Task: estimate the DFT (r2SCAN) result for an O atom (bonded to 1 In and 3 Zn; 2.96 Å from the defect) at an O vacancy (charge 0; the missing O was bonded to 1 In, 1 Ga and 2 Zn; nearest metals Zn at 1.8 Å, Ga at 1.9 Å, In at 2.0 Å, Zn at 2.5 Å and Zn at 3.7 Å) in amorphous InGaZnO₄ generated with a cooling rate of 270 K/ps (remark: such values missed their lab check; a learned potential made the glass; the sign means little, as η is near 1).
Answer: ¹⁷O quadrupole coupling constant (C_Q) 1.28 MHz and electric field gradient asymmetry parameter 0.95